First-principles data

When the reaction Hf(MeCp)2Me2 → C14H19Hf* + H* (by C-H scission; Hf(MeCp)2Me2 = dimethylbis(methylcyclopentadienyl)hafnium) at a full inhibitor layer of acetylacetone (enol) (bound by Hacac → C5H7O2* + ½ H2; 2.7 per nm²) on clean (110) surface of tungsten (1.48 nm² cell) is calculated with optB88-vdW//r²SCAN+rVV10 (remark: not checked against measurements), the transition-state energy referenced to the reactants at infinite separation is 1.39 eV, the Ea from the adsorbed state is 2.24 eV and the ETS(inhibited) − ETS(uninhibited), each at its best site is 3.05 eV.
When the reaction Ru(acac)2(CO)2 → Ru(acac)2(CO)* + CO* (Ru(acac)2(CO)2 = bis(acetylacetonato)dicarbonylruthenium) at a full inhibitor layer of acetic acid (bound by AcOH → C2H3O2* + ½ H2; 7.6 per nm²), less one molecule per cell, on clean (0001) surface of ruthenium (1.57 nm² cell) is calculated with r²SCAN+rVV10 (remark: not checked against measurements; a higher saddle may lie on the way; from a constrained structure, not a true saddle; the inhibitors move aside, over an unknown barrier; the top may be a constrained point on the way into the layer), the transition-state energy referenced to the reactants at infinite separation is 1.28 eV and the ETS(inhibited) − ETS(uninhibited), each at its best site is 5.10 eV.
We ran ωB97M-V//r²SCAN+rVV10 on the reaction O-[C3H9Si]* + Si(NCO)4 → O-Si(NCO)3* + [C3H9Si]NCO at a full inhibitor layer of (dimethylamino)trimethylsilane (bound by SiMe3(NMe2) + H* → SiC3H9* + C2H7N; 0.7 per nm²) on methylated amorphous SiO2 as a model for SiOCH, with 2.8 Si–CH3 nm⁻² and 1.4 OH nm⁻² (1.45 nm² cell) (remark: not checked against measurements; one patch of a glass that a learned potential made; the slab may have a lower form) and found that its transition-state energy referenced to the reactants at infinite separation is 1.52 eV, its Ea from the adsorbed state is 2.34 eV, its ΔE_rxn (separated reactants → adsorbed products) is -0.86 eV and its reaction energy from the separated reactants to the separated products is -0.42 eV.
We ran optB88-vdW//r²SCAN+rVV10 on the reaction Ru(tmm)(CO)3 → Ru(tmm)(CO)2* + CO* (Ru(tmm)(CO)3 = tricarbonyl(trimethylenemethane)ruthenium) at a full inhibitor layer of dichlorodimethylsilane (bound by SiMe2Cl2 → SiC2H6Cl* + Cl*; 1.7 per nm²), less one molecule per cell, on clean TiN (100) facet (1.78 nm² cell) (remark: not checked against measurements; from a constrained structure, not a true saddle) and found that its transition-state energy referenced to the reactants at infinite separation is -0.17 eV and its ETS(inhibited) − ETS(uninhibited), each at its best site is 0.40 eV.
We ran optB88-vdW//r²SCAN+rVV10 on the reaction Ru(tmm)(CO)3 → Ru(CO)3* + tmm* (Ru(tmm)(CO)3 = tricarbonyl(trimethylenemethane)ruthenium) at a full inhibitor layer of octylphosphonic acid (bound by OctPO3H2 → PC8H18O3* + ½ H2; 5.4 per nm²) on clean (111) surface of copper (1.48 nm² cell) (remark: not checked against measurements; a structure isn't fully relaxed; a surface atom is drawn up, over an unknown barrier; from a constrained structure, not a true saddle; its electronic state is in doubt; the inhibitors move aside, over an unknown barrier) and found that its transition-state energy referenced to the reactants at infinite separation is 3.98 eV, its Ea from the adsorbed state is 4.42 eV and its ETS(inhibited) − ETS(uninhibited), each at its best site is 4.08 eV.
We ran optB88-vdW//r²SCAN+rVV10 on the reaction O-H* + HfCp(NMe2)3 → O-Hf(C5H5)(NMe2)2* + HNMe2 (HfCp(NMe2)3 = (cyclopentadienyl)tris(dimethylamido)hafnium) at a full inhibitor layer of 1-hexyne (bound by BuCCH + OH* → C6H9* + H2O; 5.0 per nm²), less one molecule per cell, on amorphous HfO2 surface bearing 6.7 OH groups per nm² (1.19 nm² cell) (remark: not checked against measurements; from a constrained structure, not a true saddle; one patch of a glass that a learned potential made) and found that its transition-state energy referenced to the reactants at infinite separation is 2.58 eV, its Ea from the adsorbed state is 3.73 eV and its ETS(inhibited) − ETS(uninhibited), each at its best site is 4.32 eV.